DFT results

Task: estimate the r2SCAN+rVV10 result for InGa2As3 (Cmc21).
Answer: magnetization M 0.00 μB/atom

Q: What does DFT (r2SCAN) give for a hexagonal MgZrRh2(10-13) slab (P6_3/mmc) (remark: perhaps lowered by a distortion)?
A: The surface energy is 1.58 J m⁻².

Q: What does r2SCAN+rVV10 give for GeAs2O7 (P-1)?
A: The energy of the next band above the CBM at the same k-point, relative to the CBM is 1.01 eV, the closest approach in energy of the top valence band to the next lower band around the VBM is 0.00 eV, the mh* along the lightest direction is 3.75 mₑ, the largest principal effective mass of holes is 41.5 mₑ, the splitting between the spin-up and spin-down valence band maxima is 0.00 eV and the energy separation between the highest and second-highest valence bands at the VBM k-point is 0.06 eV.

Task: estimate the DFT (r2SCAN) result for orthorhombic Y6SnS4 (Cmcm).
Answer: surface energy of the most stable facet and termination 0.78 J m⁻² and electron work function for the energetically most favorable surface orientation and termination 2.95 eV

Task: estimate the G0W0 from r2SCAN result for LiTlBa2Mg4W2O8(PO4)4 (C2/m).
Answer: theoretical Eg (G0W0) 5.30 eV

Task: estimate the r2SCAN+rVV10 result for trigonal TiCu2As2 (P-3m1).
Answer: ΔEf -0.42 eV/atom

Task: estimate the DFT (r2SCAN) result for a trigonal Sm2TaC2N(01-11) slab (P-3m1).
Answer: surface energy 1.20 J m⁻²

Q: What does DFT (r2SCAN) give for trigonal Nb2CBi2 (P-3m1)?
A: The area fraction of the dominant facet family in the Wulff shape is 86 %, the flatness of the Wulff polyhedron is 12.61, the elongation of the equilibrium morphology is 1 and the Wulff shape sphericity Ψ is 0.39.